Computed values

Crystal, Space group, Case, Functional, Remark, Formation enthalpy [eV/atom], measured
monoclinic ordered HfSi0.5Ge0.5O4, "P2/c, monoclinic", "SL with (m, n) = (2, 2)", DFT-PBEsol, -, -3.01, -
tetragonal AgAu4Ta, "P4/mmm, tetragonal", -, DFT-PBEsol, -, -0.09, -
orthorhombic AgPtIr2Mo4, "Pmm2, orthorhombic", -, vdW-DF-C09, doubtful: it includes the strain energy of another functional's geometry, -0.13, -
Ti2Rh, C2/m, -, PET-OMAD-S (machine-learned potential), -, -0.52, -
GaAlO2, R-3m, -, DFT (LDA), doubtful: it includes the strain energy of another functional's geometry, -2.57, -
tetragonal Cu2AuS2, "I4/mmm, tetragonal", -, DFT-PBEsol, -, -0.07, -
trigonal PtAg2, "P-3m1, trigonal", -, SCAN+rVV10, doubtful: it includes the strain energy of another functional's geometry, -0.04, -
monoclinic ordered Ru2Si0.5Ge0.5, "P21/c, monoclinic", "SL with (m, n) = (2, 2)", DFT-PBEsol, -, -0.28, -
trigonal bismuth sesquioxide, "P-3m1, trigonal", -, DFT-PBEsol, -, -1.23, Bi2O3 (P21/c): formation enthalpy = -573.9 kJ/mol
tetragonal PbBa8GeP2, "P4/mmm, tetragonal", "SL with (m, n) = (2, 2)", SG4, doubtful: it includes the strain energy of another functional's geometry, -0.63, -
hexagonal NiY, "P63/mmc, hexagonal", -, hybrid DFT (HSE06), -, -0.36, -
Sc2Zr3Ti3P4, Pmm2, 1 + 1 superlattice, DFT (r2SCAN), -, -1.14, -
Pb2Sn4S4TeSe, Cm, 2 + 2 superlattice, PET-MAD-S 1.6 (machine-learned potential), -, -0.48, -
PdAg2Au2, Pmmn, 2 + 2 superlattice, PET-OMAD-S (machine-learned potential), -, -0.06, -
CuCd5, P4/mmm, -, PET-OMat-S (machine-learned potential), -, 0.03, -
tetragonal Ag2Cs3I, "P4/mmm, tetragonal", -, DFT (r2SCAN), -, -0.56, -